Computed values

1. cubic AuCu₂Al (F4̄3m): PET-OMAD-S (machine-learned potential) lowest optical phonon at the zone centre (negative if imaginary) 115.0 cm⁻¹
2. IrPtCuAl3 (Pmm2): PET-OMat-S (machine-learned potential) lowest optical phonon at the zone centre (negative if imaginary) -140.4 cm⁻¹
3. hexagonal FeB₂ (P6/mmm): MACE-MPA-0 (machine-learned potential) lowest optical phonon at the zone centre (negative if imaginary) 251.3 cm⁻¹
4. monoclinic Co₂Fe₅Pd₃ (P2/m): SevenNet-l3i5 (machine-learned potential) lowest optical phonon at the zone centre (negative if imaginary) -25.66 cm⁻¹